First-principles data

At the PBEsol level, the band of the bend of OH bonded to Si (the 3rd highest in wavenumber of 6 such; one mode per cell) at the reacting site before the step Si-O-H* + HfCl4 → Si-O-HfCl3* + HCl (earlier: SiCl4 binds at O-H and loses Cl as HCl, then H2O replaces the grafted group's Cl with OH, releasing HCl (three times)) on α-cristobalite SiO2(101) with 4.9 single silanols per nm² (1.6 nm² cell) (remark: not checked against measurements) shows an out-of-plane IR intensity per cell of 9.3 km/mol.
According to r2SCAN+rVV10, the band of the antisymmetric deformation of CH3 bonded to In (mixed with the antisymmetric deformation of CH3 bonded to Ru; 4 modes per cell) at the reacting site after the step InMe3 → InMe2* + Me* on p(2×2)-O on Ru(0001) at a quarter monolayer in hcp hollows (lateral cell size 1.0 nm²) (remark: not checked against measurements; the product may have lower forms) has an out-of-plane IR intensity per cell of 1.1 km/mol.
According to r2SCAN+rVV10, the band of the N-H stretch of NH bonded to two Mo and N (one mode per cell) at the reacting site after the step N2H4 → NHNH2* + H* (N2H4 dissociates at a bond to H) on Mo(110), with half a layer of O in threefold hollows (2×1) (1.1 nm² cell) (remark: not checked against measurements; the product may have lower forms) has an out-of-plane IR intensity per cell of 2.4 km/mol.
At the PBEsol level, the band of the rock of CH3 bonded to N (the highest in wavenumber of 3 such; 2 modes per cell) at the reacting site after the step SiMe2(NMe2)2 → SiMe2(NMe2)* + NMe2* on bare m-HfO<sub>2</sub>(-111) (lateral cell size 1.3 nm²) (remark: not checked against measurements; the product may have lower forms; rough, from few k-points) shows a sum of the two in-plane components of the infrared intensity per cell of 24 km/mol.
According to rev-vdW-DF2, the band of the antisymmetric N-C stretch of CH3 bonded to N (one mode per cell) at the reacting site after the step N-Hf(NH2)(NMe2)2* + NH3 → N-Hf(NH2)2(NMe2)* + HNMe2 (earlier: Hf(NMe2)4 binds at N-H and loses NMe2 as HNMe2, then NH3 replaces the grafted group's NMe2 with NH2, releasing HNMe2) on (0001) surface of β-Si<sub>3</sub>N<sub>4</sub> bearing 6.0 NH<sub>2</sub> and 6.0 NH per square nanometer (lateral cell size 1.5 nm²) (remark: not checked against measurements; the product may have lower forms) has an out-of-plane IR intensity per cell of 0.1 km/mol.
According to PBEsol, the band of the Si-B stretch of BH2 bonded to two Si (the lower in wavenumber of 2 such; one mode per cell) at the reacting site after the step BH3(g) + H* → BH2* + H2(g) (at a surface Si atom) on Si(001)-(2×1):H surface (lateral cell size 2.4 nm²) (remark: not checked against measurements; other bonds also changed, which the equation doesn't show; the product may have lower forms; rough, from few k-points) has a sum of the two in-plane components of the infrared intensity per cell of 27 km/mol.
According to rev-vdW-DF2, the band of the bend of OH bonded to two Al (mixed with the bend of OH bonded to two Al and Mo; the 4th highest in wavenumber of 7 such; one mode per cell) at the reacting site before the step O-H* + (O)2MoF4* → (O)3MoF3* + HF (earlier: MoF6 binds at O-H and loses F as HF, then the grafted group loses F as HF to another O-H) on hydroxylated α-Al<sub>2</sub>O<sub>3</sub>(0001) surface with 15.3 bridging OH groups per nm² (lateral cell size 1.4 nm²) (remark: not checked against measurements) has an out-of-plane IR intensity per cell of 12 km/mol.
At the r2SCAN+rVV10 level, the band of the antisymmetric C-H stretch of CH3 bonded to Si (4 modes per cell) at the reacting site before the step O-H* + O-SiMe2(NMe2)* → (O)2SiMe2* + HNMe2 (earlier: SiMe2(NMe2)2 binds at O-H and loses NMe2 as HNMe2) on amorphous InGaZnO<sub>4</sub> slab bearing 6.9 OH per square nanometer of surface (lateral cell size 1.2 nm²) (remark: not checked against measurements; one small patch, and a learned potential made the glass) shows an out-of-plane IR intensity per cell of 4.3 km/mol.
At the rev-vdW-DF2 level, the band of the Mo-Ge stretch of Ge bonded to three Ge and Mo (mixed with the motion of the slab's own bonds; one mode per cell) at the reacting site after the step MoO2Cl* → MoO2* + Cl* (earlier: MoO2Cl2 dissociates at its bond to Cl) on bare p(2x2) Ge(100) slab with buckled Ge–Ge dimers (lateral cell size 1.3 nm²) (remark: not checked against measurements; the product may have lower forms) shows an out-of-plane IR intensity per cell of 0.0 km/mol.
At the rev-vdW-DF2 level, the band of the rock of CH3 bonded to Si (the highest in wavenumber of 3 such; 3 modes per cell) at the reacting site after the step SiMe3(NMe2) → SiMe3* + NMe2* on pristine Cu(111) slab (lateral cell size 0.9 nm²) (remark: not checked against measurements; the product may have lower forms) shows an out-of-plane IR intensity per cell of 37 km/mol.
At the rev-vdW-DF2 level, the band of the antisymmetric Mo-Cl stretch of Cl bonded to Mo and W (one mode per cell) at the reacting site before the step MoCl4* → MoCl3* + Cl* (earlier: MoCl5 dissociates at its bond to Cl) on pristine W(110) slab (lateral cell size 1.1 nm²) (remark: not checked against measurements) shows an out-of-plane IR intensity per cell of 0.0 km/mol.
At the r2SCAN+rVV10 level, the band of the antisymmetric deformation of CH3 bonded to three Rh (2 modes per cell) at the reacting site after the step InMe3 → InMe2* + Me* on bare Rh(111) (1.0 nm² cell) (remark: not checked against measurements; the product may have lower forms) shows an out-of-plane IR intensity per cell of 0.0 km/mol.
According to r2SCAN+rVV10, the band of the antisymmetric C-H stretch of CH3 bonded to Ir (2 modes per cell) at the reacting site before the step Me* → CH2* + H* (earlier: Me is adsorbed alone) on pristine Ir(111) slab (lateral cell size 1.0 nm²) (remark: not checked against measurements) has an out-of-plane IR intensity per cell of 0.0 km/mol.